r2SCAN+rVV10 gives TlKTe3 (space group C2/c) (gap: own, wavelength: 2000, thickness: 500) a Δn at 2000 nm of 2.058.